PtPd5Cu6 (Cmmm) by DFT (PBEsol) => lowest optical phonon at the zone centre (negative if imaginary) 37.09 cm⁻¹